Computed values

compound; space group; functional; remark; ΔH_mix relative to SrAg2AlSe4 (I222) and SrLi2AlSe4 (I222) [meV atom⁻¹]
SrLiAgAlSe4; C2; r2SCAN; doubtful: it includes the strain energy of another functional's geometry; -21.27